Calculated properties

Formula; Space group; Case; observed; Theory; Remark; Surface energy [J/m2]
triclinic C8HS; P1; (0 0 1) facet; -; r2SCAN+rVV10; -; 0.14
Na2Cd3S6; C2; (001) surface; -; r2SCAN+rVV10; -; 0.24
hexagonal La15Ge9O; P63mc; (0001) facet; -; DFT-r2SCAN; -; 0.86
monoclinic GeO2; C2/m; (1 0 0) facet; -; DFT-r2SCAN; -; 0.42
zinc-blende InAs; -; (1 0 0) facet; InAs (F-43m): surface energy 0.43 J/m² (single crystal, (110) face, indentation); r2SCAN+rVV10; -; 0.87
TlH3Br4; R-3c; (10-11) surface; -; r2SCAN+rVV10; -; 0.17
3R-ZrCl2; -; (11-20) facet; -; DFT-r2SCAN; -; 0.92
hexagonal Nb2Mn3Be; P63/mmc; (11-20) facet; -; DFT-r2SCAN; -; 2.35
monoclinic Sr2Ge3O8; C2/m; (3 1 -1) facet; -; DFT-r2SCAN; -; 0.66
orthorhombic Ag2TaSbO6; Imm2; (1 2 1) facet; -; DFT-r2SCAN; may be polar; 1.09
Fe5AlB2; I4/mcm; (102) surface; -; DFT-r2SCAN; -; 2.26
triclinic Ca6Pt5RhF24; P-1; (1 0 0) facet; -; DFT-r2SCAN; -; 0.48
monoclinic Cu2GeSb2S6; Cm; (1 1 1) facet; -; r2SCAN+rVV10; perhaps lowered by a distortion; 0.36
monoclinic MgB12H9; C2; (1 0 0) facet; -; DFT-r2SCAN; -; 0.94
trigonal S; P3121; (11-20) facet; -; r2SCAN+D4; -; 0.12
rhombohedral HgNiO3; R-3c; (12-32) facet; -; DFT-r2SCAN; perhaps lowered by a distortion; 0.84
cubic TiFeIrSi; F-43m; (2 1 0) facet; -; DFT-r2SCAN; -; 2.30
tetragonal AgBI4; I-4; (1 2 3) facet; -; DFT-r2SCAN; perhaps lowered by a distortion; 0.11
tetragonal Sc3Zr2Co4Pd6Al5; I-4m2; (0 0 1) facet; -; DFT-r2SCAN; -; 1.70
rock-salt PbSe; Fm-3m; (3 1 1) facet; -; r2SCAN+rVV10; -; 0.48
cubic Tl4In2Se5; P4132; (1 1 0) facet; -; r2SCAN+rVV10; -; 0.15
hexagonal Sc11ZrCo7B16; P6/mmm; (0001) facet; -; DFT-r2SCAN; -; 1.85
cubic LiGa4PbAs3; P-43m; (3 1 1) facet; -; DFT-r2SCAN; -; 0.42
tetragonal Li7SbSe2; I4/mmm; (1 0 1) facet; -; DFT-r2SCAN; -; 0.50
orthorhombic AlVBO4; Imma; (0 1 1) facet; -; DFT-r2SCAN; -; 0.79
Heusler Rh2MnGe; Fm-3m; (2 2 1) facet; -; DFT-r2SCAN; -; 1.78
monoclinic ordered Ag2Se0.5S0.5; P21; (1 0 0) facet; -; r2SCAN+rVV10; -; 0.63
hexagonal Zr2Nb6Fe11; P-6m2; (10-14) facet; -; DFT-r2SCAN; -; 2.58
Cr2Mn2Ir3Pt; P-4m2; (111) surface; -; DFT-r2SCAN; -; 2.39
orthorhombic BiPaS4; Pmc21; (0 2 1) facet; -; r2SCAN+rVV10; -; 0.55
cubic FrK2As; Fm-3m; (3 3 1) facet; -; DFT-PBEsol; perhaps lowered by a distortion; 0.17
tetragonal Mn3Ir; I4/mmm; (1 1 1) facet; -; DFT-r2SCAN; -; 2.01